Q: What does MACE-MPA-0+D3(BJ) (machine-learned potential) give for BiSb3SeS2Te3 (Cm)?
A: The V/N is 28 Å3/atom.

Q: What does LDA give for the rock salt lanthanum monotelluride (001) surface (13.0 Å thick)?
A: The near-Fermi-level density of states (DOS, window half-width ≈ 0.2 eV) is 0.793 states/eV per atom.

Q: What does PET-OMAD-S (machine-learned potential) give for Ag2PdSn (Pmmn)?
A: The V/N is 17 Å3/atom.

Q: What does r²SCAN+rVV10 give for ordered Sn0.5Ge0.5Se (Pmc2_1) (remark: doubtful: it includes the strain energy of another functional's geometry)?
A: The E_f is -0.3 eV atom⁻¹.

Task: estimate the PBE result for SrCaTiSnO6 (I-4).
Answer: average ε_∞ 5.009

Q: What does SevenNet-l3i5 (machine-learned potential) give for Cs2SiCl2F4 (I4/mmm) (remark: doubtful: it relaxed to a cell whose proportions differ from the given one's by over 8%)?
A: The v_t (polycrystal) is 1.297 km s⁻¹ and the θ_D^el is 147.5 K.

Q: What does WC give for Al3P2As (Imm2) (remark: doubtful)?
A: The electron effective mass is 0.32 mₑ.

Task: estimate the PBE result for the NiAs-type vanadium phosphide (10-10) surface (8.1 Å thick).
Answer: near-Fermi-level density of states (DOS, window half-width ≈ 0.2 eV) 0.827 states/eV per atom, spin polarization P close to the Fermi level 6.55 % and maximum local spin moment 0.704 μ_B

Q: What does MACE-MPA-0 (machine-learned potential) give for ordered In0.5Sc0.5N (Cm)?
A: The V/N is 15 Å3/atom.

Q: What does PBEsol give for a V(Cr)^0 center in copper thiochromite (I4_1/amd) (28-atom cell, chemical potentials of the pure elements) (remark: doubtful: it includes the strain energy of another functional's geometry)?
A: The E_form is 3.6 eV.

Q: What does PBEsol+D3 give for a V(Al)^0 center in ordered Al0.5Ga0.5N (P-4m2) (32-atom cell, chemical potentials of the pure elements) (remark: doubtful: it includes the strain energy of another functional's geometry)?
A: The E_form is 8.9 eV.

Task: estimate the MACE-MPA-0+D3(BJ) (machine-learned potential) result for ZrSn2S3Se3 (Cm).
Answer: V/N 24 Å3/atom

Task: estimate the r2SCAN result for a C(B) center (next to 5 B and 1 P) in boron subphosphide (R-3m) (sublattice concentration 1/24).
Answer: cell length a 5.931 Å, lattice constant c 11.90 Å, doped-site bond distance d_avg, averaged over the 6 nearest neighbours 1.775 Å and relative change in volume per atom -0.643 %

Task: estimate the PBE result for the B2AsSb (11-20) surface (P3m1) (5.3 Å thick).
Answer: surface energy γ 1.0 J/m^2

Task: estimate the PBE result for the CrPtTe4 (10-10) surface (P-3m1) (13.7 Å thick).
Answer: WF 5.0 eV

Q: What does PBEsol give for In2C3N6 (R-3c)?
A: The static dielectric constant is 10.

Q: What does LDA give for GaAlPSb (R3m)?
A: The E_f is -0.2 eV atom⁻¹.

Task: estimate the PBE result for zirconium disulfide (P2_1/c) (remark: doubtful: it includes the strain energy of another functional's geometry).
Answer: E_f -1.5 eV atom⁻¹
In the lab, ZrS2 (P-3m1) shows a formation enthalpy of -135.3 kcal/mol (298 K).

Q: What does RPBE give for the rutile germanium dioxide (100) surface (11.1 Å thick)?
A: The ionization energy is 8.3 eV.

Q: What does PBE+D3(BJ) give for AlInN2 (P3m1)?
A: The V/N is 13 Å3/atom.

Q: What does PET-OMat-S (machine-learned potential) give for ordered Hf0.5Ti0.5Si2 (F222)?
A: The lowest optical phonon frequency at Γ (imaginary shown as negative) is 152.6 1/cm.

Task: estimate the WC result for a neutral N vacancy (next to 1 Si) in Hf3Si3N8 (R3) (28-atom cell, from the pure elements) (remark: doubtful: it includes the strain energy of another functional's geometry).
Answer: E_form 3.9 eV

Q: What does mBJ give for an Al(Si) center (site 2 of 2) in y-yttrium disilicate (sublattice concentration 1/8)?
A: The net μ_spin per cell is 1 μ_B and the maximum local spin moment is 0.416 μ_B.

Task: estimate the SevenNet-l3i5 (machine-learned potential) result for VPd3Ni2Si2Ge (Pm).
Answer: E_f -0.5 eV atom⁻¹

Q: What does PBEsol give for the monoclinic hafnium oxide (001) surface (7.8 Å thick) (remark: doubtful: the cells may differ in a second way, such as a distortion that only some of them made, so their differences needn't come from the stated change)?
A: The ionization energy is 7.2 eV.

Task: estimate the PET-OMAD-S+D3(BJ) (machine-learned potential) result for ordered Al0.25Ga0.75P (P-43m).
Answer: energy relative to the composition-weighted average of AlP and GaP in their F-43m forms 3.028 meV/atom

Q: What does MACE-MPA-0 (machine-learned potential) give for an In(Zn) center (site 1 of 2) in Mg2ZnO3 (P3m1) (sublattice concentration 1/6)?
A: The substitution energy E_sub is 0.9 eV.

Q: What does RPBE give for the LiAg2 (0001) surface (P-3m1) (20.5 Å thick)?
A: The calculated band gap E_g is 0.0 eV.

Task: estimate the PBEsol result for the 2H-copper indium oxide (11-20) surface (P6_3/mmc) (8.3 Å thick).
Answer: ionization energy 4.6 eV

Task: estimate the PBEsol result for Hf2SnPbSi4O16 (Imm2) (remark: doubtful: it includes the strain energy of another functional's geometry).
Answer: energy relative to the composition-weighted average of HfSnSi2O8 and HfPbSi2O8 in their Cmm2 forms 2.015 meV/atom

Q: What does PBEsol give for the beta-pentalithium aluminate (010) surface (9.6 Å thick)?
A: The EA is 1.6 eV.

Task: estimate the SCAN result for a neutral C vacancy (next to 1 Si and 3 Zr) in ZrSiC2 (P3m1) (32-atom cell, from the pure elements) (remark: doubtful: it includes the strain energy of another functional's geometry).
Answer: E_form 1.4 eV